We ran ωB97M-V/SMD//B3LYP-D4 on the aqueous cleavage of the Si-O bond of Si(OSiH3)(OH)F-OSiH3 (a cluster model of SiO2) by H2F3⁻ (3 further explicit waters, etchant at 1 mol/L, associative path) (remark: this method missed its lab check; the change with temperature is unreliable) and found that its Gibbs energy barrier at 80 °C (largest rise from the reactants or any minimum reached first) is 46.3 kJ/mol and its log10 of the Eyring rate per bond in s⁻¹ (80 °C, 1 mol/L of etchant) is 6.0.